Calculated properties

## amorphous Al2O3 with a surface OH density of 7.2 nm⁻², B atom (in B2H6; bonded to 4 H) of reacted B2H6 (rearranged), θ = 0.90 nm⁻²
PBEsol ΔSCF on r2SCAN+rVV10 geometries results
remark: its lab check passed, but had no case like this; one small patch, and a learned potential made the glass; the surface is metastable, as it has a lower form; other products may be lower
core-level B 1s binding energy (from the vacuum level of the adsorbate-free surface, calibrated to one measured line): 193.79 eV